Formula  Case  Method  Remark  Thermodynamic threshold (T = 0 K) [eV]
gas-phase negative ion formation via e⁻ + LaCl$_3$(NH$_3$) → LaCl$_2$(NH$_3$) + Cl⁻  -  PBE0-D3(BJ)//ωB97X-D3(BJ)  not checked against measurements  1.96
dissociative electron ionisation of an isolated SiFCl$_2$Br molecule giving neutral SiFClBr, Cl⁺ and 2 outgoing electrons  -  B2GP-PLYP-D3(BJ)//ωB97X-D3(BJ)  not checked against measurements  17.55
gas-phase dissociative electron attachment e⁻ + WCl5(SMe2) → WCl5⁻ + Me2S  -  B2GP-PLYP-D3(BJ)//ωB97X-D3(BJ)  not checked against measurements  -2.14
dissociative electron attachment to gas-phase CHFClBr yielding CHFBr⁻ + Cl  -  r2SCAN-D4//ωB97X-D3(BJ)  not checked against measurements  2.11
gas-phase reaction e + Ni(CO)$_2$(PF$_3$) → CO⁺ + Ni(CO)(PF$_3$) + 2e  -  ωB97M-V//ωB97X-D3(BJ)  not checked against measurements  15.63
dissociative electron attachment to gas-phase TiFCl$_3$ yielding TiFCl$_2$⁻ + Cl  -  PBE0-D3(BJ)//ωB97X-D3(BJ)  not checked against measurements  2.08
gas-phase ion-pair formation e⁻ + HCOOMe → OCH3⁻ + HCO⁺ + e⁻  parent molecule: methyl formate  CCSD(T)//ωB97X-D3(BJ)  not checked against measurements  10.83
the gas-phase dissociative electron attachment e⁻ + SOBr → SBr + O⁻  -  PBE0-D3(BJ)//ωB97X-D3(BJ)  not checked against measurements  3.31
polar dissociation of an isolated PCl$_2$(SH) molecule to PCl(SH)⁺ and Cl⁻ by electron impact  -  B2GP-PLYP-D3(BJ)//ωB97X-D3(BJ)  not checked against measurements  7.56
polar dissociation of an isolated BH(PH$_3$) molecule to B(PH$_3$)⁺ and H⁻ by electron impact  -  B2GP-PLYP-D3(BJ)//ωB97X-D3(BJ)  not checked against measurements  10.20
dissociative electron ionisation of an isolated AsH(OH) molecule giving neutral As(OH), H⁺ and 2 outgoing electrons  -  ωB97M-V//ωB97X-D3(BJ)  not checked against measurements  16.27
gas-phase dissociative ionization e⁻ + SnCl3(NEtMe) → SnCl3⁺ + NEtMe + 2 e⁻  -  ωB97M-V//ωB97X-D3(BJ)  not checked against measurements  11.16